Calculations on Y₂ZrN₃ (P3̄m1, trigonal) with r²SCAN yield a density of electronic states g(E) within roughly 0.2 eV on either side of the Fermi level of 0.184 states/eV per atom. With r²SCAN, we obtain for W3GeSi5 (I4mm) a density of electronic states g(E) within roughly 0.2 eV on either side of the Fermi level of 0.079 states/eV per atom. Calculations on ScCu₂Si (Cmcm, orthorhombic) with GGA-PBEsol yield a density of electronic states g(E) within roughly 0.2 eV on either side of the Fermi level of 0.417 states/eV per atom, a G_VRH of 63.92 GPa, a Young's modulus (Voigt–Reuss–Hill average) of 164.9 GPa, a ν (Hill average) of 0.290, a polycrystalline longitudinal elastic wave velocity vl of 6.080 km s⁻¹ and an aggregate shear-wave velocity VS of 3.308 km s⁻¹. Calculations on ScAuAg (100) (P4/nmm, tetragonal) (5.3 Å thick) with optB88-vdW yield a density of electronic states g(E) within roughly 0.2 eV on either side of the Fermi level of 0.865 states/eV per atom. With DFT-LDA, we obtain for Mo₂Cr (0001) (P3̄m1, trigonal) (13.2 Å thick) a density of electronic states g(E) within roughly 0.2 eV on either side of the Fermi level of 0.910 states/eV per atom. With GGA-PBEsol, we obtain for URh₂Ge₂ (100) (P4/nmm, tetragonal) (4.1 Å thick) (remark: not the ground state) a density of electronic states g(E) within roughly 0.2 eV on either side of the Fermi level of 1.421 states/eV per atom, a spin polarization around the Fermi energy of 61.20 % and a highest spin moment of any atom of 1.497 μ_B. With r²SCAN, we obtain for MnFe₄Ni (010) (Amm2, orthorhombic) (7.1 Å thick) a density of electronic states g(E) within roughly 0.2 eV on either side of the Fermi level of 0.668 states/eV per atom, a spin polarization around the Fermi energy of -54.75 % and a highest spin moment of any atom of 4.143 μ_B. With MS-B86bl, we obtain for Nb₂Mo (001) (I4/mmm, tetragonal) (4.9 Å thick) a density of electronic states g(E) within roughly 0.2 eV on either side of the Fermi level of 0.764 states/eV per atom. With HSE, we obtain for the (001) surface of LaPdSn2 (Cmcm) (6.9 Å film) a density of electronic states g(E) within roughly 0.2 eV on either side of the Fermi level of 0.705 states/eV per atom. Calculations on TiNbAu (100) (P4/nmm, tetragonal) (8.3 Å thick) with r²SCAN yield a density of electronic states g(E) within roughly 0.2 eV on either side of the Fermi level of 0.882 states/eV per atom. Calculations on HfZrMo (I4mm, tetragonal) with r²SCAN yield a density of electronic states g(E) within roughly 0.2 eV on either side of the Fermi level of 1.400 states/eV per atom and an average vF of 3.220 10⁵ m/s. Calculations on a (001) surface slab of Sc₅Si₂Te₂ (about 11 Å thick, orientation given in the ordered crystal's axes, with lanthanum in place of the outermost scandium) with r²SCAN yield a density of electronic states g(E) within roughly 0.2 eV on either side of the Fermi level of 0.853 states/eV per atom. With GGA-PBEsol, we obtain for Pt₂PdNi₆ (100) (P4₂/mnm, tetragonal) (11.5 Å thick) a density of electronic states g(E) within roughly 0.2 eV on either side of the Fermi level of 1.634 states/eV per atom, a spin polarization around the Fermi energy of -70.95 % and a highest spin moment of any atom of 0.861 μ_B. With GGA-PBEsol, we obtain for VTa2NbC4 (R3m) a density of electronic states g(E) within roughly 0.2 eV on either side of the Fermi level of 0.387 states/eV per atom, a G_VRH of 222.1 GPa, a Young's modulus (Voigt–Reuss–Hill average) of 543.9 GPa, a C11 of 613.2 GPa, a C12 of 168.5 GPa and a C13 of 207.8 GPa. Calculations on PdAg₄Zn₅ (P4/mmm, tetragonal) with r²SCAN+SOC yield a density of electronic states g(E) within roughly 0.2 eV on either side of the Fermi level of 0.287 states/eV per atom. Calculations on tetragonal YC₂ (001) (15.4 Å thick) with r²SCAN yield a density of electronic states g(E) within roughly 0.2 eV on either side of the Fermi level of 0.304 states/eV per atom. With r²SCAN+rVV10, we obtain for Co₂Sb₃ (101̄1) (R3̄c, rhombohedral) (7.9 Å thick) a density of electronic states g(E) within roughly 0.2 eV on either side of the Fermi level of 0.857 states/eV per atom. Calculations on Sc₂AsSe (112̄0) (R3̄m, rhombohedral) (9.5 Å thick) with r²SCAN yield a density of electronic states g(E) within roughly 0.2 eV on either side of the Fermi level of 0.487 states/eV per atom. Calculations on Lu₅Ir₂ (001) (C2/c, monoclinic) (7.0 Å thick) with r²SCAN yield a density of electronic states g(E) within roughly 0.2 eV on either side of the Fermi level of 0.800 states/eV per atom. Calculations on the (100) surface of LaRhPdIn2 (P4/nmm) (6.8 Å film) with vdW-DF3-opt1 yield a density of electronic states g(E) within roughly 0.2 eV on either side of the Fermi level of 0.675 states/eV per atom. Calculations on LaNi₄Si₂ (101) (I4/mcm, tetragonal) (7.7 Å thick) with OFR2 yield a density of electronic states g(E) within roughly 0.2 eV on either side of the Fermi level of 0.728 states/eV per atom. Calculations on Ti₃Ni₂ (110) (P4/mmm, tetragonal) (8.4 Å thick) with HSE yield a density of electronic states g(E) within roughly 0.2 eV on either side of the Fermi level of 0.483 states/eV per atom. With OFR2, we obtain for Sc₂RuBi (P4/mmm, tetragonal) (remark: doubtful) a density of electronic states g(E) within roughly 0.2 eV on either side of the Fermi level of 0.266 states/eV per atom and an average vF of 7.174 10⁵ m/s. With GGA-PBEsol, we obtain for SrMgZn (101) (P4/nmm, tetragonal) (7.9 Å thick) a density of electronic states g(E) within roughly 0.2 eV on either side of the Fermi level of 0.841 states/eV per atom. Calculations on Sc8Ta (I4/mmm) with GGA-PBEsol yield a density of electronic states g(E) within roughly 0.2 eV on either side of the Fermi level of 1.450 states/eV per atom, a G_VRH of 28.24 GPa, a Young's modulus (Voigt–Reuss–Hill average) of 73.66 GPa, a C11 of 109.3 GPa, a C12 of 25.32 GPa and a C13 of 53.02 GPa. With HSE, we obtain for YbAu₃ (Pmmn, orthorhombic) (remark: doubtful) a density of electronic states g(E) within roughly 0.2 eV on either side of the Fermi level of 0.314 states/eV per atom. With rev-vdW-DF2, we obtain for Pd₂AuSi₄ (112̄0) (R3̄m, rhombohedral) (9.7 Å thick) a density of electronic states g(E) within roughly 0.2 eV on either side of the Fermi level of 0.354 states/eV per atom. Calculations on Ni₃Al (100) (Pmmn, orthorhombic) (8.1 Å thick) with SCAN+rVV10 yield a density of electronic states g(E) within roughly 0.2 eV on either side of the Fermi level of 1.331 states/eV per atom. Calculations on the (110) surface of TiPdNiAl (F-43m) (6.4 Å film) with GGA-PBEsol (remark: doubtful) yield a density of electronic states g(E) within roughly 0.2 eV on either side of the Fermi level of 0.622 states/eV per atom. With GGA-PBEsol, we obtain for LaGa₂Si₂ (101̄1) (P3̄m1, trigonal) (13.0 Å thick) a density of electronic states g(E) within roughly 0.2 eV on either side of the Fermi level of 0.316 states/eV per atom. Calculations on Cr₂SbTe₆ (112̄0) (P3̄1m, trigonal) (7.0 Å thick) with HSE (remark: not the ground state) yield a density of electronic states g(E) within roughly 0.2 eV on either side of the Fermi level of 0.463 states/eV per atom, a spin polarization around the Fermi energy of 17.80 % and a highest spin moment of any atom of 3.243 μ_B. With TM, we obtain for LaAuN (100) (P4/nmm, tetragonal) (3.6 Å thick) (remark: doubtful) a density of electronic states g(E) within roughly 0.2 eV on either side of the Fermi level of 0.260 states/eV per atom.